First-principles data

LDA gives Ga₃AlSeTe₅ (Cm) (remark: doubtful: the gap is so narrow that the bands may be inverted) a harmonic average of the effective mass of holes over crystal directions of 0.621 m₀.